Calculated properties

compound & symmetry & system & theory & remark & calculated band gap [eV] \\
\hline
Ge6SSeTe4 & P3m1 & -3% biaxial strain in the (0001) plane, other dimensions held & HSE06 hybrid DFT & doubtful: the gap is so narrow that the bands may be crossed or inverted & 0.12 \\